Formula; Symmetry; Theory; Result
CsCr3Se3S2; P21/m; DFT (PBE); "maximum local magnetic moment 2.76 Bohr magnetons; magnetization 0.00 T; FM stabilisation energy against the most favourable competing order -48 meV per magnetic atom"
Cr2SiO4; Fddd; r2SCAN+U; ρ 4.23 g/cm³
B2 Na2 O6 Ti1; R-3m; r2SCAN+rVV10; net magnetic moment μ 0.00 μ_B/atom
Rb1 Te1 Tl1; P2₁/m; r2SCAN+rVV10; "shear elastic modulus 6 GPa; Young modulus 15 GPa"
N3 V1 Zn2; Cmc2₁; DFT (r2SCAN); "ρ 5.40 g/cm³; energy above the lowest-energy combination of other phases -125 meV atom⁻¹; cohesive energy of the solid 4.26 eV atom⁻¹"
Ag1 Bi1 Pb2 Te4; Cmmm; hybrid DFT (HSE06); calculated VBM–CBM gap 0.00 eV
triclinic NbS₃; -; r2SCAN+rVV10; average volume per atom 19.2 Å³ per atom
AuBrF; C2/m; rev-vdW-DF2; ρ 7.33 g/cm³
Ba2 Bi1 O6 Yb1; R-3; DFT (r2SCAN); average volume per atom 15.6 Å³ per atom
Mg4 Pb1 Sb2 Sr1; R-3m; DFT (r2SCAN); average volume per atom 28.9 Å³ per atom
Li2 Mg1 O4 Zr1; I-4m2; DFT (r2SCAN); "ρ 4.05 g/cm³; energy above the lowest-energy combination of other phases 15 meV atom⁻¹; cohesive energy of the solid 5.69 eV atom⁻¹"
Ag7 Br9; Imm2; HSEsol; net magnetic moment μ 0.00 μ_B/atom